Calculated properties

With harmonic transition-state theory on RPBE//rev-vdW-DF2, we obtain for the reaction Si(CH3)2* → SiCH3* + CH3* on Mo(110) a log10 of the forward rate constant in s⁻¹ at 200 °C of 9.8, a log10 of the forward rate constant in s⁻¹ at 300 °C of 10.3, a log10 of the forward rate constant in s⁻¹ at 400 °C of 10.7 and a 300 °C reverse rate constant per site at unit coverages, log10(k/s⁻¹) of 2.9. With harmonic transition-state theory on RPBE//rev-vdW-DF2, we obtain for the reaction CH4* → CH3* + H* on Ru(0001) precovered with 5.9 I per nm² (1.02 nm² cell) (remark: the reactant is unbound in this method, so this means little) a log10 of the forward rate constant in s⁻¹ at 200 °C of -1.2, a log10 of the forward rate constant in s⁻¹ at 300 °C of 0.8 and a log10 of the forward rate constant in s⁻¹ at 400 °C of 2.2. Calculations on hydrogen loss from adsorbed SiH4 (SiH4* → SiH3* + H*) on the Ni/Si-terminated NiSi(010) slab with bulk axes b < a < c with harmonic transition-state theory on RPBE//rev-vdW-DF2 yield a log10 of the forward rate constant in s⁻¹ at 200 °C of 11.8, a log10 of the forward rate constant in s⁻¹ at 300 °C of 12.0, a log10 of the forward rate constant in s⁻¹ at 400 °C of 12.2 and a log10 of the reactive uptake coefficient per gas-surface collision at T = 300 °C of -2.2. Calculations on the loss of one H atom from adsorbed CH3C(O)CHC(CH2)O to the Rh(111) surface, leaving CH2C(O)CHC(CH2)O* and H* with harmonic transition-state theory on optB88-vdW//rev-vdW-DF2 (remark: the same calculation in rev-vdW-DF2 missed its lab check on barriers) yield a log10 of the forward rate constant in s⁻¹ at 200 °C of 9.4, a log10 of the forward rate constant in s⁻¹ at 300 °C of 9.8, a log10 of the forward rate constant in s⁻¹ at 400 °C of 10.2 and a 300 °C reverse rate constant per site at unit coverages, log10(k/s⁻¹) of 7.5. With harmonic transition-state theory on r2SCAN+rVV10//rev-vdW-DF2, we obtain for the surface reaction Al(CH2CHCH2)Cl2_ads → Al(CH2CHCH2)Cl_ads + Cl_ads on RhAl(110), Al/Rh termination (remark: the same calculation in rev-vdW-DF2 missed its lab check on barriers) a log10 of the forward rate constant in s⁻¹ at 200 °C of 10.9, a log10 of the forward rate constant in s⁻¹ at 300 °C of 11.3, a log10 of the forward rate constant in s⁻¹ at 400 °C of 11.6, a 300 °C reverse rate constant per site at unit coverages, log10(k/s⁻¹) of 9.9 and a log10 of the reactive uptake coefficient per gas-surface collision at T = 300 °C of 0.0. With harmonic transition-state theory on RPBE//rev-vdW-DF2, we obtain for the surface reaction CHNH_ads → HCN_ads + H_ads on Al3Sc(111), Al/Sc termination a log10 of the forward rate constant in s⁻¹ at 200 °C of 1.9, a log10 of the forward rate constant in s⁻¹ at 300 °C of 3.9, a log10 of the forward rate constant in s⁻¹ at 400 °C of 5.3 and a 300 °C reverse rate constant per site at unit coverages, log10(k/s⁻¹) of 5.4. Calculations on the reaction HCl* + O* → OH* + Cl* on Si-terminated MnP-type RhSi(011) (axes b < a < c) with harmonic transition-state theory on RPBE//rev-vdW-DF2 yield a log10 k_fwd (s⁻¹ per site, unit coverages) at 200 °C of 12.2, a log10 k_fwd (s⁻¹ per site, unit coverages) at 300 °C of 12.3, a log10 k_fwd (s⁻¹ per site, unit coverages) at 400 °C of 12.4 and a 300 °C reverse rate constant per site at unit coverages, log10(k/s⁻¹) of -7.8. Calculations on the reaction CCHCH2CCCHCHC* → CCHCHCCCH2CC* + H* on Ir(211) with harmonic transition-state theory on rev-vdW-DF2 (remark: this method missed its lab check on barriers) yield a log10 of the forward rate constant in s⁻¹ at 200 °C of 4.5, a log10 of the forward rate constant in s⁻¹ at 300 °C of 6.2, a log10 of the forward rate constant in s⁻¹ at 400 °C of 7.5 and a 300 °C reverse rate constant per site at unit coverages, log10(k/s⁻¹) of 5.1. With harmonic transition-state theory on r2SCAN+rVV10//rev-vdW-DF2, we obtain for the reaction CNH2* → CNH* + H* on Ni-terminated δ-Ni2Si(100) (axes b < a < c) (remark: the same calculation in rev-vdW-DF2 missed its lab check on barriers) a log10 of the forward rate constant in s⁻¹ at 200 °C of 2.5, a log10 of the forward rate constant in s⁻¹ at 300 °C of 4.5, a log10 of the forward rate constant in s⁻¹ at 400 °C of 6.0 and a 300 °C reverse rate constant per site at unit coverages, log10(k/s⁻¹) of 0.8. Calculations on SiFI* → SiI* + F* on the Si-terminated C54-TiSi2(111) surface with harmonic transition-state theory on rev-vdW-DF2 (remark: this method missed its lab check on barriers) yield a log10 of the forward rate constant in s⁻¹ at 200 °C of 4.2, a log10 of the forward rate constant in s⁻¹ at 300 °C of 5.6, a log10 of the forward rate constant in s⁻¹ at 400 °C of 6.7 and a 300 °C reverse rate constant per site at unit coverages, log10(k/s⁻¹) of 7.7. With harmonic transition-state theory on rev-vdW-DF2, we obtain for Ti(CH3)(ads) → Ti(CH2)(ads) + H(ads) on TiSi(210) (Si termination, b < c < a setting) (remark: this method missed its lab check on barriers) a log10 of the forward rate constant in s⁻¹ at 200 °C of 3.7, a log10 of the forward rate constant in s⁻¹ at 300 °C of 5.4, a log10 of the forward rate constant in s⁻¹ at 400 °C of 6.5 and a 300 °C reverse rate constant per site at unit coverages, log10(k/s⁻¹) of 8.1. Calculations on the reaction Ir(acac)* + H* → Ir* + Hacac* on Al/Ir-terminated IrAl(110) (Hacac: acetylacetone (enol), acac: acetylacetonate) with harmonic transition-state theory on r2SCAN+rVV10//rev-vdW-DF2 (remark: the same calculation in rev-vdW-DF2 missed its lab check on barriers) yield a log10 k_fwd (s⁻¹ per site, unit coverages) at 200 °C of -8.0, a log10 k_fwd (s⁻¹ per site, unit coverages) at 300 °C of -4.3, a log10 k_fwd (s⁻¹ per site, unit coverages) at 400 °C of -1.8 and a 300 °C reverse rate constant per site at unit coverages, log10(k/s⁻¹) of 5.5.